Simulation summary

Crystal, Space group, Case, Method, Remark, Result
diamond-cubic germanium, -, "Zn interstitial defect, net spin 1 μB at charge +1 and 0 μB at charge 0", r²SCAN, -, ΔQ in the one-dimensional configuration coordinate diagram (+1/0) 0.45 amu^½ Å; largest single-atom relaxation between charge states +1 and 0 0.01 angstrom
wurtzite GaN, P63mc, "Pt on Ga's site, net spin 3 μB at charge 0 and 2 μB at charge -1", HSE06, -, ΔQ in the one-dimensional configuration coordinate diagram (0/-1) 3.89 amu^½ Å; largest single-atom relaxation between charge states 0 and -1 0.25 angstrom
m-hafnium(IV) oxide, -, "Rh substituting for Hf, net spin 3 μB at charge +2 and 2 μB at charge +1", DD-r2SCAN, the same atoms are lower as another defect; the spin is unsure, ΔQ in the one-dimensional configuration coordinate diagram (+2/+1) 3.12 amu^½ Å; largest single-atom relaxation between charge states +2 and +1 0.13 angstrom
beta-trisilicon tetranitride, -, "H interstitial defect, net spin 1 μB at charge 0 and 0 μB at charge -1, in a metastable form at charge -1", HISS, one charge is never the lowest (negative U), ΔQ in the one-dimensional configuration coordinate diagram (0/-1) 2.86 amu^½ Å; largest single-atom relaxation between charge states 0 and -1 0.75 angstrom
nitrogen vacancy near the interface of (0001)-oriented Al₀.₂₅Ga₀.₇₅N with Al₂O₃, -, "6.1 Å into the Al0.25Ga0.75N from interface 2, the N face, (000-1), of Al0.25Ga0.75N against Al2O3, at a site bonded to 1 Al + 3 Ga", HSE06, one site in one model; this method missed its lab check, ΔQ = (Σ mi ΔR_i²)^½ between charge states +3 and +1 7.2 amu^½ Å
indium gallium zinc oxide, "P2/m, No. 10", "Os substituting for Ga, with its cations ordered, net spin 2 μB at charge +1 and 3 μB at charge 0", DD-r2SCAN, -, ΔQ in the one-dimensional configuration coordinate diagram (+1/0) 2.73 amu^½ Å; largest single-atom relaxation between charge states +1 and 0 0.20 angstrom
alpha-quartz silicon(IV) oxide, -, "interstitial O, net spin 0 μB at charge 0 and 1 μB at charge -1", HISS, -, ΔQ in the one-dimensional configuration coordinate diagram (0/-1) 5.86 amu^½ Å; largest single-atom relaxation between charge states 0 and -1 0.62 angstrom
disilicon dinitride oxide, "Cmc2₁, No. 36", "Al substituting for Si, net spin 1 μB at charge 0 and 0 μB at charge -1", HISS, -, ΔQ in the one-dimensional configuration coordinate diagram (0/-1) 1.33 amu^½ Å; largest single-atom relaxation between charge states 0 and -1 0.12 angstrom
4H-SiC, P63mc, "interstitial Ag, net spin 1 μB at charge 0 and 0 μB at charge -1, in a metastable form at charge -1", HSE06, one charge is never the lowest (negative U), ΔQ in the one-dimensional configuration coordinate diagram (0/-1) 1.52 amu^½ Å; largest single-atom relaxation between charge states 0 and -1 0.11 angstrom
diamond cubic elemental silicon, "Fd-3m, No. 227", "defect pair of a Si vacancy and a H interstitial defect, net spin 1 μB at charge 0 and 2 μB at charge -1", DD-r2SCAN, the spin is unsure, ΔQ in the one-dimensional configuration coordinate diagram (0/-1) 3.45 amu^½ Å; largest single-atom relaxation between charge states 0 and -1 0.27 angstrom
α-aluminum(III) oxide, "R-3c, No. 167", "Ca substituting for Al, net spin 3 μB at charge +2 and 2 μB at charge +1", DD-r2SCAN, the spin is unsure, ΔQ in the one-dimensional configuration coordinate diagram (+2/+1) 2.43 amu^½ Å; largest single-atom relaxation between charge states +2 and +1 0.20 angstrom
wurtzite aluminium nitride, -, "defect pair of Be substituting for Al and the Al vacancy, net spin 1 μB at charge -1 and 0 μB at charge -2", HISS, the spin is unsure; may be a broken-symmetry spin state; the pair isn't bound at some charges, ΔQ in the one-dimensional configuration coordinate diagram (-1/-2) 1.11 amu^½ Å; largest single-atom relaxation between charge states -1 and -2 0.10 angstrom